Calculated properties

When tantalum tungsten oxide (TaWO4) (P-421m) is calculated with r2SCAN meta-GGA, the ΔEf is -2.45 eV atom⁻¹. We ran PET-OMat-S (machine-learned potential) on Fe3Ni2 intermetallic (C2/m) and found that its volume is 11.4 A^3/atom. We ran LDA+U on a 2D sheet of beta-H2NiO2 (3-layer slab) and found that its total magnetic moment per atom is 0.40 Bohr magnetons per atom. When C1 Hf2 N2 Ti1 (P3m1) is calculated with PET-OMat-S (machine-learned potential), the Hill shear modulus is 155.6 GPa, the Hill-averaged Young's modulus is 385.1 GPa, the elastic stiffness coefficient c11 is 445.9 GPa, the elastic stiffness coefficient c12 is 140.6 GPa, the elastic stiffness coefficient c13 is 149.1 GPa and the elastic stiffness coefficient c33 is 430.8 GPa. When ScBiO2Se (Cmcm) is calculated with r2SCAN meta-GGA, the harmonic mean of the directional hole effective masses is 0.507 mₑ. When the (001) rocksalt InAs surface (film 14.4 angstroms in thickness) is calculated with DFT-LDA, the computed bandgap energy is 0.00 eV. Measurements on bulk InAs (F-43m) find a band gap of 0.35 eV (bulk). We ran DFT (PBEsol) on Au1 Br2 Cs1 I1 (Fmmm) (remark: doubtful) and found that its volume is 35.1 A^3/atom. When the (001) face of FeCo3 intermetallic (P2/m) (film 8.1 angstroms in thickness) is calculated with DFT (PBEsol), the avg. NN distance rNN is 2.428 angstrom, the slab thickness between the outermost nuclei is 6.055 angstrom and the minimum interatomic distance is 2.414 angstrom.